DFT results

Crystal, Case, Theory, Remark, Result
wurtzite GaN with Zn on 8.33% of the cation sites and Hf on 8.33% of the cation sites, "(0001) film at 0% biaxial strain, one quasi-random Ga40Zn4Hf4N48 cell", r2SCAN+rVV10, -, cell volume normalised by the number of cation sites 23.30 Å^3; axial ratio 1.612; mean wurtzite internal parameter u 0.3798; average biaxial film stress σf (compressive negative) 0.0 GPa
"vacancy-compensated antipolar Pbca-HfO2 (12.5 cation% Al, 6.25 cation% Ge, 3.12% of O sites vacant)", "fully relaxed Hf26Al4Ge2O62 supercell, one special quasi-random structure", r2SCAN+rVV10, -, cell volume normalised by the number of cation sites 32.13 Å^3
antipolar o-HfO2 (Pbca) with 3.12% Ba cation substitution compensated by 1.56% vacancies on the O sublattice, "epitaxially strained to the (001) plane of the polar phase at 0% biaxial strain, in its own lowest-energy orientation, single Hf31BaO63 SQS", r2SCAN+rVV10, -, cell volume normalised by the number of cation sites 33.41 Å^3; average biaxial film stress σf (compressive negative) 1.4 GPa
polar orthorhombic (Pca21) Hf0.5Zr0.5O2 with Ge on 6.25% of the cation sites, "(111) film at -1% biaxial strain, one quasi-random Hf15Zr15Ge2O64 cell", r2SCAN+rVV10, -, "cell volume normalised by the number of cation sites 33.03 Å^3; d_polar, anion average, referenced to fluorite sites 0.250 Å; average biaxial film stress σf (compressive negative) -4.2 GPa"
charge-compensated Ga-doped tetragonal Hf0.5Zr0.5O2 (P42/nmc) with Ga on 12.5% of cation sites and vacancies on 3.12% of O sites, "epitaxially strained to the (001) plane of the polar phase at +2% biaxial strain, in its own lowest-energy orientation, single Hf14Zr14Ga4O62 SQS", r2SCAN+rVV10, "the tetragonal cell is distorted, and is tetragonal only on average", cell volume normalised by the number of cation sites 34.31 Å^3; average biaxial film stress σf (compressive negative) 6.3 GPa
tetragonal polymorph of HfO2 (P42/nmc) with 12.5% of its cation sites taken by Y and 12.5% by Ta, "fully relaxed Hf24Y4Ta4O64 supercell, one special quasi-random structure", r2SCAN+rVV10, -, cell volume normalised by the number of cation sites 33.45 Å^3
Ce-doped polar orthorhombic Hf0.5Zr0.5O2 (Pca2₁) with Ce on 6.25% of cation sites, "+2% biaxially strained (001) film, disorder represented by a single Hf15Zr15Ce2O64 SQS, concerted polarization flip via Pbcm as the oxygens pass between cations from one side of their plane to the other", r2SCAN+rVV10, -, volume per cation site (TS) 33.74 Å^3; theoretical band gap Eg (at the transition state) 2.0 eV
polar orthorhombic (Pca21) HfO2 with Pb on 6.25% of the cation sites and compensating vacancies on 3.12% of the O sites, "stress-free, one quasi-random Hf30Pb2O62 cell", r2SCAN+rVV10, -, "cell volume normalised by the number of cation sites 33.46 Å^3; d_polar, anion average, referenced to fluorite sites 0.283 Å"
charge-compensated Y-doped tetragonal Hf0.5Zr0.5O2 (P42/nmc) with Y on 12.5% of cation sites and vacancies on 3.12% of O sites, "epitaxially strained to the (001) plane of the polar phase at -2% biaxial strain, in its own lowest-energy orientation, single Hf14Zr14Y4O62 SQS", r2SCAN+rVV10, -, cell volume normalised by the number of cation sites 33.19 Å^3; average biaxial film stress σf (compressive negative) -4.8 GPa
noncentrosymmetric orthorhombic Pca2₁ polymorph of HfO2, "(011) film at 0% in-plane biaxial strain, single-domain switching via the tetragonal structure", r2SCAN+rVV10, -, volume per cation site (TS) 33.25 Å^3; theoretical band gap Eg (at the transition state) 5.3 eV
polar orthorhombic (Pca21) ZrO2 with Nd on 6.25% of the cation sites and compensating vacancies on 1.56% of the O sites, "fully relaxed Zr30Nd2O63 supercell, one special quasi-random structure", r2SCAN+rVV10, -, "cell volume normalised by the number of cation sites 34.46 Å^3; d_polar, anion average, referenced to fluorite sites 0.273 Å"
wurtzite AlN co-doped with Ca (8.33% of cation sites) and Si (8.33% of cation sites), "film orientation (0001), biaxial strain +3%, one Al40Ca4Si4N48 SQS, switching path: uniform, via layered hexagonal", r2SCAN+rVV10, -, volume per cation site (TS) 19.54 Å^3; c/a at the transition state 1.333; theoretical band gap Eg (at the transition state) 3.5 eV
wurtzite GaN doped with 33.3% In on the cation sites, "fully relaxed, one Ga32In16N48 SQS, lowest unconstrained polarization switching pathway found for 48 f.u.", r2SCAN+rVV10, -, volume per cation site (TS) 25.75 Å^3; c/a at the transition state 1.639; theoretical band gap Eg (at the transition state) 1.2 eV
"Y,Ce-codoped polar orthorhombic (Pca2_1) ZrO2 with Y on 12.5% and Ce on 6.25% of the cation sites and compensating vacancies on 3.12% of the O sites", "fully relaxed Zr26Y4Ce2O62 supercell, one special quasi-random structure", r2SCAN+rVV10, the polar phase is strongly distorted, "cell volume normalised by the number of cation sites 34.83 Å^3; d_polar, anion average, referenced to fluorite sites 0.166 Å"
polar orthorhombic (Pca21) Hf0.5Zr0.5O2 with Sr on 3.12% of the cation sites and compensating vacancies on 1.56% of the O sites, "(001) film at +3% biaxial strain, one quasi-random Zr16Hf15SrO63 cell", r2SCAN+rVV10, -, "cell volume normalised by the number of cation sites 35.25 Å^3; d_polar, anion average, referenced to fluorite sites 0.235 Å; average biaxial film stress σf (compressive negative) 10.7 GPa"
wurtzite GaN doped with 8.33% B on the cation sites, "film orientation (0001), biaxial strain -2%, one Ga44B4N48 SQS, switching path: uniform, via layered hexagonal", r2SCAN+rVV10, -, volume per cation site (TS) 22.95 Å^3; c/a at the transition state 1.845; theoretical band gap Eg (at the transition state) 2.5 eV
wurtzite Ga0.75Sc0.25N doped with 4.17% Lu on the cation sites, "fully relaxed, one Ga34Sc12Lu2N48 SQS, lowest unconstrained polarization switching pathway found for 48 f.u.", r2SCAN+rVV10, -, volume per cation site (TS) 24.84 Å^3; c/a at the transition state 1.583; theoretical band gap Eg (at the transition state) 2.5 eV
tetragonal polymorph of ZrO2 (P42/nmc) with 6.25% of its cation sites taken by In and 6.25% by Nb, "fully relaxed Zr28In2Nb2O64 supercell, one special quasi-random structure", r2SCAN+rVV10, -, cell volume normalised by the number of cation sites 33.71 Å^3
wurtzite GaN with Sr on 8.33% of the cation sites and Ti on 8.33% of the cation sites, "stress-free, one quasi-random Ga40Sr4Ti4N48 cell, uniform polarization reversal through the layered hexagonal structure", r2SCAN+rVV10, -, volume per cation site (TS) 23.42 Å^3; c/a at the transition state 1.378; theoretical band gap Eg (at the transition state) 1.6 eV
"antipolar orthorhombic (Pbca) ZrO2 with Ce on 12.5% of the cation sites, with the dopants filling adjacent cation planes in turn, normal to the polar phase's a axis", unstrained Zr28Ce4O64 supercell, r2SCAN+rVV10, -, cell volume normalised by the number of cation sites 34.56 Å^3
wurtzite AlN doped with 33.3% Sc on the cation sites, "film orientation (0001), biaxial strain +3%, one Al32Sc16N48 SQS, switching path: uniform, via layered hexagonal", r2SCAN+rVV10, -, volume per cation site (TS) 21.29 Å^3; c/a at the transition state 1.297; theoretical band gap Eg (at the transition state) 1.8 eV
planar-constrained hexagonal h-Al0.67Sc0.33N doped with Ti on 18.8% of cation sites and charge-balanced by 6.25% cation vacancies, "fully relaxed Al20Sc16Ti9N48 supercell, one special quasi-random structure", r2SCAN+rVV10, -, cell volume normalised by the number of cation sites 22.49 Å^3; axial ratio 1.243
"Lu,Nb-codoped polar orthorhombic ZrO2 (Pca2₁) with 12.5% Lu and 12.5% Nb on the cation sites", "unstressed, one Zr24Lu4Nb4O64 SQS, uniform polarization inversion, SA-type oxygen displacement across the cation planes, Pbcm structure on the path", r2SCAN+rVV10, -, volume per cation site (TS) 33.13 Å^3; theoretical band gap Eg (at the transition state) 3.5 eV
ZB GaN containing 4.17% magnesium and 4.17% titanium (cation basis), "fully relaxed Ga44Mg2Ti2N48 supercell, one special quasi-random structure", r2SCAN+rVV10, -, cell volume normalised by the number of cation sites 22.81 Å^3